Simulation summary

1. monoclinic Bi2MgO4 (space group C2/m, no. 12): DFT (r2SCAN) formation energy from the elements -1.72 eV/atom
2. rhombohedral Ag3NSeO3 (space group R3c, no. 161): DFT (r2SCAN) magnetization M 0.00 Bohr magnetons per atom
3. monoclinic DyBiBr6 (space group C2, no. 5): r2SCAN+rVV10 formation energy from the elements -1.47 eV/atom
4. PbSb2O6-type CaSb2O6 (space group P-31m): hybrid DFT (HSE06) calculated minimum direct band gap 5.10 eV, calculated E_g (with SOC) 4.79 eV; vs expt.: band gap = 3.6 eV (layered structure)
5. Ca3FeAlHf2SiO12 (space group I-42d): r2SCAN+U mass per unit volume 5.29 g/cm3, E_compound − E_competing phases -7 meV atom⁻¹
6. Sr3Al8 (space group Immm): DFT (r2SCAN) atomic volume 24.9 A^3/atom
7. orthorhombic Ca3TaN3 (space group Cmcm, no. 63): DFT (r2SCAN) magnetization M 0.00 Bohr magnetons per atom
8. orthorhombic ZrAu4 (space group Pnma, no. 62), neutral Zr monovacancy (V_Zr): DFT (r2SCAN) total magnetic moment change ΔM upon vacancy formation 0.00 Bohr magnetons
9. Y2BiO2 (space group I4/mmm), (102) surface: r2SCAN+rVV10 surface energy 1.03 J m⁻²
10. Cu2MgO3 (space group Pmmn): r2SCAN+rVV10 magnetization M 0.00 Bohr magnetons per atom
11. cubic Zr2IrZn (space group Fm-3m, no. 225), (331) surface: DFT (r2SCAN) surface energy 1.43 J m⁻²
12. tetragonal AgHg2InTe4 (space group I-42m, no. 121): DFT (r2SCAN) mass per unit volume 6.77 g/cm3, E_compound − E_competing phases 0 meV atom⁻¹, E_coh 2.20 eV/atom